Simulation summary

YAuO2 (space group P6_3/mmc, hexagonal) by GW (G₀W₀@PBE) -> calculated energy gap 3.7 eV
B2 PdCu, (001)-plane biaxial strain: +1.2% by GGA-PBEsol (remark: doubtful) -> near-Fermi-level density of states (DOS, window half-width ≈ 0.2 eV) 0.725 states/eV per atom